First-principles data

- titanium monosilicide (TiSi) in No. 65: WC (remark: doubtful) mean carrier speed at the Fermi energy 4.147 10⁵ m/s
- CrB-type calcium monosilicide: PBEsol (remark: doubtful) mean carrier speed at the Fermi energy 3.469 10⁵ m/s
- L10 NiCu in P4/mmm: LDA mean carrier speed at the Fermi energy 2.794 10⁵ m/s
- Ba2GeSi in Amm2: WC (remark: doubtful) mean carrier speed at the Fermi energy 2.964 10⁵ m/s
- InBi in P4/nmm: AM05 mean carrier speed at the Fermi energy 6.514 10⁵ m/s
- titanium disulfide (TiS2) in No. 164: LDA mean carrier speed at the Fermi energy 3.562 10⁵ m/s
- AgGaO2 in P3m1: PBE mean carrier speed at the Fermi energy 1.324 10⁵ m/s
- Ag-In compound AgIn in No. 156: LDA mean carrier speed at the Fermi energy 9.348 10⁵ m/s
- zirconium nitride (ZrN) in No. 194: PBE (remark: doubtful) mean carrier speed at the Fermi energy 5.806 10⁵ m/s
- bcc gold: r2SCAN mean carrier speed at the Fermi energy 14.97 10⁵ m/s
- Ag in Fm-3m: PBE mean carrier speed at the Fermi energy 13.90 10⁵ m/s
- Cs-K compound CsK3 in No. 123: PBE+D3(BJ) (remark: doubtful) mean carrier speed at the Fermi energy 4.251 10⁵ m/s